Calculated properties

Crystal; Space group; Functional; Result
Na4LiCe3O8; R-3m; r2SCAN+U; "Bader volume averaged over Na sites 8.7 Å^3; Bader volume averaged over Li sites 3.9 Å^3; Bader volume averaged over Ce sites 16.4 Å^3; Bader volume averaged over O sites 17.6 Å^3"
Cr3Ti(PO4)6; P1; r2SCAN+U; "Bader volume averaged over Cr sites 6.4 Å^3; Bader volume averaged over Ti sites 6.7 Å^3; Bader volume averaged over P sites 2.7 Å^3; Bader volume averaged over O sites 15.3 Å^3"
Ca2Pd6Sn; P-3m1; DFT-r2SCAN; "Bader volume averaged over Ca sites 13.3 Å^3; Bader volume averaged over Pd sites 20.8 Å^3; Bader volume averaged over Sn sites 18.9 Å^3"
SrMgAu; P-62m; DFT-r2SCAN; "Bader volume averaged over Sr sites 20.4 Å^3; Bader volume averaged over Mg sites 11.9 Å^3; Bader volume averaged over Au sites 47.1 Å^3"
In2GeTe; I-42d; r2SCAN+rVV10; "Bader volume averaged over In sites 26.8 Å^3; Bader volume averaged over Ge sites 30.6 Å^3; Bader volume averaged over Te sites 44.5 Å^3"
Y2CoCuGe4; Amm2; DFT-r2SCAN; "Bader volume averaged over Y sites 15.8 Å^3; Bader volume averaged over Co sites 14.3 Å^3; Bader volume averaged over Cu sites 14.9 Å^3; Bader volume averaged over Ge sites 20.6 Å^3"
Cs2AgNbS4; Fddd; r2SCAN+rVV10; "Bader volume averaged over Cs sites 39.1 Å^3; Bader volume averaged over Ag sites 21.5 Å^3; Bader volume averaged over Nb sites 13.9 Å^3; Bader volume averaged over S sites 34.1 Å^3"
Ni9IrPt2; P4/mmm; DFT-r2SCAN; "Bader volume averaged over Ni sites 10.2 Å^3; Bader volume averaged over Ir sites 16.2 Å^3; Bader volume averaged over Pt sites 16.7 Å^3"
La6AuGe2; Immm; DFT-r2SCAN; "Bader volume averaged over La sites 29.9 Å^3; Bader volume averaged over Au sites 39.8 Å^3; Bader volume averaged over Ge sites 30.2 Å^3"
C16H14; P2_1; r2SCAN+rVV10; "Bader volume averaged over C sites 11.2 Å^3; Bader volume averaged over H sites 6.4 Å^3"
LiCa4Ag3; Pmm2; DFT-r2SCAN; "Bader volume averaged over Li sites 4.3 Å^3; Bader volume averaged over Ca sites 18.0 Å^3; Bader volume averaged over Ag sites 46.3 Å^3"
Ti2Co3In; P4/mmm; DFT-r2SCAN; "Bader volume averaged over Ti sites 9.7 Å^3; Bader volume averaged over Co sites 15.6 Å^3; Bader volume averaged over In sites 17.6 Å^3"